We ran r²SCAN ΔSCF on r²SCAN+rVV10 geometries on a surface Ta atom (bonded to 10 Ta, and to Ru of the adsorbate; level with the adsorbate-free surface's top heavy atom; one of 2 alike) beside the adsorbed product of the step RuCp2 → Ru(C5H5)* + C5H5* on clean Ta(110) (adsorption density 0.81 nm⁻²) (remark: its lab check passed, but had no case like this; the product may have lower forms) and found that its core-level Ta 4f7/2 binding energy (from the Fermi level, calibrated to one measured line) is 21.84 eV, its core-level Ta 4f7/2 binding-energy shift (relative to the substrate's own line) is 0.27 eV, its initial-state part of the Ta 4f7/2 shift (relative to the substrate's own line) is 0.24 eV and its final-state (screening) part of the Ta 4f7/2 shift (relative to the substrate's own line) is 0.03 eV.

When a surface Ta atom (bonded to 4 N, and to Cl of the adsorbate; 0.7 Å below the adsorbate-free surface's top heavy atom) beside reacted SiCl2 (split into ClSi (on N and Ta) and Cl (on Ta)) on bare cubic TaN(100), distorted (coverage 0.65 per nm²) is calculated with PBEsol ΔSCF on r²SCAN+rVV10 geometries (remark: its lab check passed, but had no case like this; the thin slab distorts; the surface is metastable, as it has a lower form; includes a rearrangement of the slab; the slab is probably too thin, so it may be 0.4 eV off; its calibration, in a metal, may not carry over; other products may be lower), the core-level Ta 4f7/2 binding energy (from the Fermi level, calibrated to one measured line) is 23.23 eV.